Calculated properties

Compound, Symmetry, Case, Method, Density of states N(E) averaged over approximately EF ± 0.2 eV [states/eV per atom]
tungsten dioxide, -, "(110)-oriented film, thickness ≈ 10 Å", DFT (LDA), 0.341
C54 TiSi2, Fddd, "(010) surface, 6.1 Å film", DFT-PBEsol, 0.624
ruthenium, -, "(10-10)-oriented film, ~7 Å thick, outermost Ru replaced by Ir", DFT-PBEsol, 1.002
NiRuSi, P-62m, -, DFT-PBEsol, 1.101